Calculated properties

TiPdAl5 (space group P4/mmm)
functional: DFT-r2SCAN
volume-specific absorption cross-section σ_abs/V of a small sphere in H₂O (400–700 nm): 13 μm²/μm³
volume-specific absorption cross-section σ_abs/V of a small sphere in H₂O (700–1350 nm): 6.6 μm²/μm³